transition-state theory on optB88-vdW//r²SCAN+rVV10 (no better than guessing on published processes) predicts that the initial uptake of tetrakis(dimethylamido)hafnium after the inhibitor butylphosphonic acid (100 Pa; a full layer wherever it stays) on bare Mo(110) vs. a-HfO2 (6.7 OH/nm²) (precursor supplied at 10 Pa) (remark: r2SCAN+rVV10 missed its lab check on sticking probabilities; first steps on ideal surfaces, not a film's selectivity; one patch of a glass that a learned potential made; this approach missed its lab check on selectivity; uptake on HfO2 is rough; uptake on Mo(110) may be too low) has a log10 of the ratio of the uptake rate on Mo(110) to that on HfO2 at 150 °C of -61.5 and a log10 of the ratio of the uptake rate on Mo(110) to that on HfO2 at 250 °C of -49.4.